| formula | symmetry | system | theory | result | measured |
|---|---|---|---|---|---|
| Zr3TaRe4 | Im-3m, No. 229 | - | r²SCAN | bulk modulus B0 227 GPa | - |
| NiFe2O4 | I2_12_12_1, No. 24 | transition: Curie | HSE06 fit to orders | paramagnetic Curie temperature θp by energy-mapping analysis with HSE06 -916 K | - |
| NbFeNiAs | Pnma, No. 62 | - | r2SCAN+rVV10 | formation energy from the elements -0.4 eV/atom | - |
| B2S3 | Cm, No. 8 | - | r²SCAN | mass per unit volume 1.52 g/cc; energy above the lowest-energy combination of other phases -33 meV/atom; crystal binding energy relative to isolated atoms 4.75 eV/atom | B2S3 (monoclinic, P21/c): density = 1.93 g/cm³; B2S3 (phase not stated): cohesive energy = 4.4 eV per atom (heats of formation) |
| TiMn3C | P4/nmm, No. 129 | - | r²SCAN | bulk modulus B0 111 GPa | - |
| Pt2TeSe4 | P2_1/m, No. 11 | - | r2SCAN+rVV10 | volume 23 Å³ per atom | - |
| Pd2SeS | I4/mmm, No. 139 | - | r2SCAN+rVV10 | formation energy from the elements -0.3 eV/atom | - |
| ScC3Bi4 | R-3m, No. 166 | - | r2SCAN+rVV10 | net spin moment 0.0 μ_B/atom | - |
| MnCrTh2S6 | P2_1/c, No. 14 | - | r²SCAN | maximum altermagnetic spin splitting 0.20 eV; average altermagnetic spin splitting 0.055 eV; energy of the lowest non-altermagnetic order relative to the lowest altermagnetic order 0.0 meV per magnetic atom | - |
| Ni7O8 | Fm-3m, No. 225 | - | r2SCAN+U | formation energy from the elements -1.2 eV/atom | - |
| AlOsO4 | Cmmm, No. 65 | - | r²SCAN | bulk modulus B0 241 GPa | - |
| BiGaO3 | C2/c | (31-1) surface | r²SCAN | surface formation energy 0.9 J m-2 | - |